Simulation summary

L12 TiPt3, Ag_Pt, 1 in 24 by MACE-MPA-0 (machine-learned potential) → energy of substitution 1.55 eV
LuLa (11-20) surface in P-6m2, 10.6 Å film by DFT-r2SCAN → density of electronic states g(E) within roughly 0.2 eV on either side of the Fermi level 1.698 states/eV per atom
ordered Sn0.5Ge0.5 (11-20) surface in P63mc, 4.3 Å film, hydrogen-capped by DFT-PBEsol → E_vac − E_VBM 5.32 eV
CaMgC2N4 (010) surface in C2/m, 6.9 Å film by DFT-PBE → CBM depth below vacuum 1.66 eV
MoSeTe in R3m, sheet, 2 layers by PBE+D3(BJ) (remark: doubtful) → CBM depth below vacuum 4.60 eV
CdZn5 in P-6m2 by DFT-r2SCAN → cell parameter a 2.842 angstrom, unit cell dimension c 13.34 angstrom
ordered Mg0.6Zn0.4O (010) surface in Immm, 4.3 Å film by MACE-MPA-0 (machine-learned potential) → surface formation energy 0.71 J/m²
ordered In0.6Ga0.4Sb (100) surface in C2, 15.1 Å film by DFT-PBE → CBM depth below vacuum 4.15 eV
MgZnO2, (110) film, about 8 Å thick ({100} on the underlying cubic axes) by PBE0@PBE → E_vac − E_VBM 6.31 eV
BaSrZr2O6 in Imm2 by SevenNet-l3i5 (machine-learned potential) → volume per atom 14.9 Å^3/atom
ordered Sn0.5Si0.5O2 in C2221, P_O (site 1 of 2), 1 in 16 by DFT-r2SCAN → cell spin magnetic moment 1 Bohr magnetons, highest spin moment of any atom 0.381 Bohr magnetons
ordered CdS0.8Se0.2 (11-20) surface in R3m, 6.2 Å film by PET-OMAD-S (machine-learned potential) → surface formation energy 0.43 J/m²